DFT results

| formula | space group | case | method | remark | work function [eV] | measured |
|---|---|---|---|---|---|---|
| AuPd | - | (001) thin film, ~12 Å slab cut parallel to {111} of the cubic parent structure, with Ag occupying the outermost Pd sites | PBEsol | - | 5.00 | - |
| white tin (elemental tin) | - | (001) surface, film 4.0 angstroms in thickness | LDA | doubtful | 4.76 | Sn (I41/amd): work function = 4.38 eV (clean surface in vacuum) |
| GeSSe | P3m1 | two-dimensional crystal, 4-layer | PBE+D3(BJ) | doubtful | 5.51 | - |
| indium(II) selenide (InSe) | - | Cd_In in a sheet, on 1 of 16 sublattice sites | vdW-DF-cx | - | 5.47 | - |